Simulation summary

Within DFT-PBEsol, the Ru_Si substitutional defect at the (101) twin boundary of MnP-type NiSi (0.99 solute atoms per nm²) (remark: not checked against measurements; a lower structure may exist) is found to have an E_seg at the most stable site vs. the same site type in bulk NiSi (negative if bound) of -1.16 eV.